| Formula | Symmetry | System | Theory | Remark | Average electron effective mass [m₀] | expt. |
|---|---|---|---|---|---|---|
| alpha-nickel molybdate | C2/m | +2.4% biaxial strain in the (001) plane | DFT-r2SCAN | doubtful | 1.90 | - |
| C5H8NO3PS | P21/c | - | r2SCAN+D3(BJ) | doubtful | 8.18 | - |
| hafnium orthosilicate | Cmmm | on the lattice of TiSiO4 | DFT-PBEsol | - | 0.59 | - |
| K2TeCl4I2 | I4/m | - | DFT-HSE06 | - | 0.70 | - |
| LiSc2NbO6 | R3 | - | DFT-r2SCAN | doubtful | 2.53 | - |
| MgZrO3 | P4mm | - | DFT-PBEsol | - | 0.43 | - |
| Rb2Cu2STe | Amm2 | - | DFT-HSE06 | - | 0.39 | - |
| calcium pyrotantalate | Fd-3m | +1% uniaxial strain along [110] | LAK | - | 0.73 | - |
| C4H10Cl2N10Zn | C2/c | at 12 GPa | DFT-HSE06 | - | 3.71 | - |
| Ge2Bi2Te5 | - | nanosheet | revTPSS | - | 0.10 | - |
| CH3F2NOS | P-1 | - | rVV10 | - | 1.26 | - |
| SnTa2O6 | C2/c | at 5 GPa | DFT-HSE06 | doubtful | 1.50 | - |
| TaAgLi2Se2S2 | Fmm2 | - | DFT (LDA) | - | 0.49 | - |
| CrLiRb2H6 | P-3m1 | - | DFT-PBEsol | - | 1.44 | - |
| chalcopyrite CuGaS2 | I-42d | +1.5% uniaxial strain along [100], other dimensions held | DFT-HSE06 | - | 0.19 | unstrained CuGaS2 (I-42d): electron mass 0.13 m_e (phase-shift-difference) |
| Li2HgGeS2Se2 | Fmm2 | -2% biaxial strain in the (001) plane | DFT-r2SCAN | - | 0.20 | - |